Computed values

[PET-MAD-S 1.6 (machine-learned potential)] Cd3ZnSe4 in P3m1, +4.5% uniaxial strain along [11-20]: ΔE vs. the undeformed cell = 7.662 meV atom⁻¹, axial stress under uniaxial loading (tensile positive) = 1.969 GPa
[PET-OMAD-S+D3(BJ) (machine-learned potential)] Cd4Hg2SeS5 in P3m1, no. 156, +4.5% biaxial strain in the (11-20) plane, other dimensions held: ΔE vs. the undeformed cell = 39.45 meV atom⁻¹, average in-plane normal stress (+ tensile, − compressive) = 5.185 GPa